Sr5Al2Sb6 (Pnma): theory against experiment

Density: calculated: r²SCAN+rVV10 4.81 g/cm³ | expt.: 4.83 g/cm³ (orthorhombic, X-ray density)